Computed values

crystal; symmetry; system; functional; result
MgLaAg2; P63/mmc; -; MS-B86bl; density of states within about 0.2 eV of the Fermi level 0.840 states/eV per atom
wurtzite ZnTe; -; Ge substitutional on Te (GeTe), 1 in 18; r²SCAN; "lattice constant a 4.273 Å; lattice constant c 7.136 Å; mean distance from the doped site to its 4 nearest neighbours 2.461 Å; change in volume per atom -1.332 %"
MgTiPdIn; P4mm; Ge substituting for In, 1 in 8; r²SCAN; density of states within about 0.4 eV of the Fermi level 0.719 states/eV per atom
(010)-oriented Pb3CdSeTe3 surface; Cm, monoclinic; 8.8 Å film; HISS; ionization energy 5.46 eV